DFT results

[DFT-LDA] C₂F₆Hg₂O₆S₂ (P1̄, #2), at 6 GPa (remark: doubtful): average electron effective mass = 3.48 m₀
[MGGAC] TiCd₆O₈ (Fm3̄m, #225): average electron effective mass = 0.24 m₀
[optB88-vdW] CH₄N₂O (P4̄2₁m, #113), at 3 GPa: average electron effective mass = 0.80 m₀
[optPBE-vdW] Zn₄CdS₂Se₃ (R3m, #160), (0001) in-plane biaxial strain of +1.2%: average electron effective mass = 0.11 m₀
[GGA-PBEsol] Ga₂BPAs₂ (Imm2, #44) (remark: doubtful: the gap is so narrow that the bands may be inverted): average electron effective mass = 0.32 m₀
[r²SCAN] Al₄GaSbAs₄ (Imm2, #44): average electron effective mass = 0.34 m₀
[r²SCAN] Rb2AuCuTe2 (C2/m): average electron effective mass = 0.34 m₀
[mBEEF] CO₂ (P4₂/mnm, #136), at 1 GPa: average electron effective mass = 0.72 m₀
[vdW-DF-cx] Ga₂BaP₂O₇ (R32, #155) (remark: doubtful: the cell's symmetry or starting geometry may have kept it from a lower structure): average electron effective mass = 2.46 m₀
[DFT-LDA] AgH₂OCl (Pmma, #51), (001) in-plane biaxial strain of -2%: average electron effective mass = 0.35 m₀
[optPBE-vdW] SnP₂O₆F₂ (P3̄, #147): average electron effective mass = 0.76 m₀
[mTASK] C₈H₆N₂O₂Se₄ (P1̄, #2) (remark: doubtful): average electron effective mass = 0.88 m₀
[HSE] ZnSiO₃ (Amm2, #38): average electron effective mass = 0.43 m₀
[r2SCAN-L] MoPbO₄ (I4₁/amd, #141), in the unit cell of BaMoO₄: average electron effective mass = 1.01 m₀
[r²SCAN] B₆NP₅ (Pmm2, #25), (001) in-plane biaxial strain of +3%: average electron effective mass = 0.37 m₀
[r²SCAN] Zr₃Si₅C₈ (P3m1, #156): average electron effective mass = 0.32 m₀
[DFT-LDA] K2PdS2 (Cmc21): average electron effective mass = 0.73 m₀
[GLLB-SC] HfSeI₂ (R3m, #160): average electron effective mass = 1.87 m₀
[r²SCAN] CrLi₃O₈ (I4̄2m, #121): average electron effective mass = 7.08 m₀
[MGGAC] As₄Se₂S₃ (C2/c, #15), uniaxial strain ε = -3.6% along [100]: average electron effective mass = 0.59 m₀
[DFT-LDA] BiScPb₂O₆ (Fm3̄m, #225), in the unit cell of Pb₂ScNbO₆: average electron effective mass = 0.31 m₀
[DFT-LDA] AlCsAsH (P3m1, #156), ε_biax = +2.4% in the (0001) plane, all other strains zero: average electron effective mass = 0.16 m₀
[TASK] CdMg₂Cl₆ (C2/m, #12): average electron effective mass = 0.95 m₀
[GGA-PBEsol] ZnHgMgS₃ (P3m1, #156): average electron effective mass = 0.12 m₀
[rVV10] C₃H₃BrN₂O₃ (P2₁/m, #11), (001) in-plane biaxial strain of +1%: average electron effective mass = 4.43 m₀
[HSE12] GdCaPTe (R3m, #160): average electron effective mass = 0.31 m₀
[r2SCAN+D4] Sr2AuP (R3m): average electron effective mass = 0.40 m₀
[r2SCAN+rVV10] ReVMo₂S₈ (Imm2, #44), ε_biax = +2.4% in the (010) plane, all other strains zero (remark: doubtful: the gap is so narrow that the bands may be inverted): average electron effective mass = 0.77 m₀
[r²SCAN] TeSe₃O (P1, #1): average electron effective mass = 0.89 m₀
[LMBJ] CsRbI2O6 (Pm): average electron effective mass = 0.65 m₀
[WC] HfO2 (Pa-3): average electron effective mass = 0.65 m₀
[optB88-vdW] PtZrS₄ (P2/m, #10), uniaxial strain ε = +1% along [001]: average electron effective mass = 0.44 m₀